{"formula": "CuAlTe2", "sg": "I-42d", "case": "temperature: 300, mass of: Te, mass: 79.0", "xc": "Boltzmann equation in the hybrid HSE06, with Te's mass set to 79", "average κ_L at 300 K (HSE06 BTE, one element's mass modified) [W/(m·K)]": 6.76, "maximum directional κ_lat at T = 300 K from the phonon BTE with HSE06 force constants and an artificial mass for one element [W/(m·K)]": 7.06, "lattice thermal conductivity along the least conductive direction at 300 K (BTE, HSE06, atomic mass of one element changed) [W/(m·K)]": 6.61, "ratio of maximum to minimum directional lattice thermal conductivity at 300 K from the Boltzmann transport equation with HSE06 and a modified atomic mass for one element": 1.07, "mean lattice thermal conductivity κ_l at 300 K from HSE06 Boltzmann transport, with all elements monoisotopic and one assigned a different mass [W/(m·K)]": 6.82, "mean relative phonon linewidth at 300 K (BTE, HSE06, one element's mass changed) [%]": 1.30}
{"formula": "ordered Sc0.5In0.5N", "sg": "#26", "case": "temperature: 300, mass of: In, mass: 69.7", "xc": "Boltzmann equation in the hybrid HSE06, with In's mass set to 69.7", "average κ_L at 300 K (HSE06 BTE, one element's mass modified) [W/(m·K)]": 60.88, "maximum directional κ_lat at T = 300 K from the phonon BTE with HSE06 force constants and an artificial mass for one element [W/(m·K)]": 69.61, "lattice thermal conductivity along the least conductive direction at 300 K (BTE, HSE06, atomic mass of one element changed) [W/(m·K)]": 52.64, "ratio of maximum to minimum directional lattice thermal conductivity at 300 K from the Boltzmann transport equation with HSE06 and a modified atomic mass for one element": 1.32, "mean lattice thermal conductivity κ_l at 300 K from HSE06 Boltzmann transport, with all elements monoisotopic and one assigned a different mass [W/(m·K)]": 61.05, "mean relative phonon linewidth at 300 K (BTE, HSE06, one element's mass changed) [%]": 0.50}
{"formula": "MgBeS2", "sg": "#122", "case": "temperature: 300, grain: 20, mass of: S, mass: 127.6", "xc": "Boltzmann equation in the hybrid HSE06, with S's mass set to 127.6", "average κ_L at 300 K (HSE06 BTE, one element's mass modified) [W/(m·K)]": 22.13, "maximum directional κ_lat at T = 300 K from the phonon BTE with HSE06 force constants and an artificial mass for one element [W/(m·K)]": 23.53, "lattice thermal conductivity along the least conductive direction at 300 K (BTE, HSE06, atomic mass of one element changed) [W/(m·K)]": 19.33, "ratio of maximum to minimum directional lattice thermal conductivity at 300 K from the Boltzmann transport equation with HSE06 and a modified atomic mass for one element": 1.22, "mean lattice thermal conductivity κ_l at 300 K from HSE06 Boltzmann transport, with all elements monoisotopic and one assigned a different mass [W/(m·K)]": 23.60, "mean relative phonon linewidth at 300 K (BTE, HSE06, one element's mass changed) [%]": 0.54}
{"formula": "ScGaO3", "sg": "C2/m", "case": "temperature: 300, mass of: Sc, mass: 69.7", "xc": "Boltzmann equation in the hybrid HSE06, with Sc's mass set to 69.7", "average κ_L at 300 K (HSE06 BTE, one element's mass modified) [W/(m·K)]": 21.37, "maximum directional κ_lat at T = 300 K from the phonon BTE with HSE06 force constants and an artificial mass for one element [W/(m·K)]": 31.27, "lattice thermal conductivity along the least conductive direction at 300 K (BTE, HSE06, atomic mass of one element changed) [W/(m·K)]": 14.93, "ratio of maximum to minimum directional lattice thermal conductivity at 300 K from the Boltzmann transport equation with HSE06 and a modified atomic mass for one element": 2.10, "mean lattice thermal conductivity κ_l at 300 K from HSE06 Boltzmann transport, with all elements monoisotopic and one assigned a different mass [W/(m·K)]": 21.51, "mean relative phonon linewidth at 300 K (BTE, HSE06, one element's mass changed) [%]": 1.08}